First-principles data

Formula, Symmetry, System, Theory, Remark, Result
monoclinic Mo2S2SeTe, "C2/m, No. 12", "2D sheet, 1-layer-thick film", rVV10, -, average electron effective mass 0.59 m_e
rhombohedral Cr3Mn3Te8, "R-3m, No. 166", -, DFT (PBEsol), -, density of states within about 0.4 eV of the Fermi energy 0.711 states/eV per atom; near-E_F spin polarization -25.95 %; maximum site-projected spin moment 4.085 μB
Pt4NiCu4, -, "(001)-cut slab, around 7 Å in thickness, indices relative to the ordered structure's axes, outermost Cu exchanged for Au", hybrid DFT (HSE06), -, WF 5.32 eV
orthorhombic NaTl3Br4, "Cmmm, No. 65", -, MACE-MPA-0 (machine-learned potential), -, enthalpy of formation -1.17 eV atom⁻¹
monoclinic TiCu7Al5, "C2, No. 5", "point defect Si(Al) (next to 6 Cu), 1 in every 10 substituted", hybrid DFT (HSE06), -, substitution energy E_sub 0.17 eV
monoclinic ordered PtSe1.5Te0.5, "C2/m, No. 12", "point defect Cr(Pt) (next to 5 Se and 1 Te), 1 in every 12 substituted", rVV10, -, density of states within about 0.4 eV of the Fermi energy 0.295 states/eV per atom; near-E_F spin polarization 1.77 %; total spin moment m_s of the cell 2.856 μB; maximum site-projected spin moment 2.822 μB
tetragonal V3Ta2NbC6, "P4mm, No. 99", "point defect Vac(Ta)^{0} (site 2 of 2), 48-atom supercell", DFT (r2SCAN), -, average outward breathing displacement of the defect's nearest neighbours 0.018 Å; largest displacement magnitude among host-lattice atoms 0.177 Å
MgIn3Ga2O8, Imm2, -, hybrid DFT (HSE06), -, calculated E_g 0.00 eV
trigonal HfSnS2Te2, "P-3m1, No. 164", "point defect Se(S), 1 in every 8 substituted", rVV10, -, density of states within about 0.4 eV of the Fermi energy 0.246 states/eV per atom
monoclinic SnGe4Si, "Pm, No. 6", "point defect Si(Sn)^{0} (next to 4 Ge), supercell size: 24 atoms, reference: pure elements", DFT-LDA, doubtful: it includes the strain energy of another functional's geometry, E_f 0.06 eV
Co3Ni, Pmmn, "(100) surface, 4.0 Å film", DFT-LDA, -, calculated E_g 0.00 eV
tetragonal strontium orthostannate (Sr2SnO4), "P42/ncm, No. 138", "point defect Ge(O) (site 1 of 3), 1 in every 16 substituted", SCAN+rVV10, "doubtful: the moment doesn't fit the electron count, so bands are partly filled on this k-mesh", total spin moment m_s of the cell 1.125 μB; maximum site-projected spin moment 0.369 μB
cubic Tl2VCl6, "Fm-3m, No. 225", -, DFT (PBEsol), -, magnetic moment per atom 0.11 μB/atom
tetragonal VMn2Al5, "I4/mmm, No. 139", "point defect Vac(V)^{0}, supercell size: 32 atoms, reference: pure elements", MACE-MPA-0 (machine-learned potential), -, E_f 0.93 eV
hexagonal MnCuGa, "P-6m2, No. 187", -, hybrid DFT (HSE06), -, calculated E_g 0.00 eV
VWPd4, P4/mmm, -, PET-OMAD-S (machine-learned potential), -, enthalpy of formation -0.18 eV atom⁻¹